- natrite (sodium carbonate), +1.5% biaxial (001) strain at constant perpendicular cell length: DFT-r2SCAN computed band gap 4.72 eV
- HfMoC2 (P4/mmm): MACE-MPA-0 (machine-learned potential) lowest zone-centre optic mode frequency (negative when imaginary) 76.11 1/cm
- SnZrGe2 (P-4m2): DFT-PBE formation energy from the elements 0.24 eV/atom
- cesium copper aluminum chloride Cs2CuAlCl6 (Fm-3m): DFT-PBEsol formation energy from the elements -1.55 eV/atom
- cadmium indium gallium telluride CdInGaTe4 (P222): MACE-MPA-0 (machine-learned potential) Hill-averaged shear modulus GH 12.78 GPa, Hill Young's modulus EH 33.08 GPa, Voigt-Reuss-Hill Poisson ratio ν_VRH 0.295, longitudinal acoustic velocity (polycrystalline average) 2.859 km/s, aggregate shear-wave velocity VS 1.542 km/s, Debye temperature (elastic) 155.7 K
- GeSb2Se2Te2 (I-4m2): DFT-PBE volume per atom 29.9 Å^3/atom
- tantalum niobium phosphide TaNb6P7 (P-6m2): PET-MAD-S 1.6 (machine-learned potential) bulk modulus 170 GPa
- Ba2BiTaO6 (R-3): MACE-MPA-0+D3(BJ) (machine-learned potential) total energy with respect to the Fm-3m structure -17.81 meV atom⁻¹